Computed values

CuBO2 (R-3m); DFT-HSE06; calculated direct gap Eg^dir: 3.30 eV
Ag3 Bi1 S3 (R3c, no. 161); DFT-HSE06; calculated VBM–CBM gap: 1.61 eV
C3 Cs3 N3 Ni1 (P-62m, no. 189); DFT-HSE06; calculated direct gap Eg^dir: 2.47 eV
PbFeSb2Te5 (P42/m); r2SCAN+rVV10; calculated VBM–CBM gap: 0.00 eV